With DFT (LDA), we obtain for In at the Hg position (InHg) in HgCu2I4 [P-42m, #111] (1 in 4) (remark: doubtful) a net spin moment of the cell of 0.302 μB and a largest spin moment on one atom of 0.060 μB.

With PBEsol+DMFT, we obtain for a film, in (110) orientation, of Co5Ir4 (about 11 Å thick ({100} on the underlying cubic axes), with Ru for the outermost Co) a largest lasting moment of a d shell in the paramagnet of 0.520 μB, a largest instantaneous moment of a d shell of 1.613 μB and a mass enhancement of the quasiparticles of 1.423.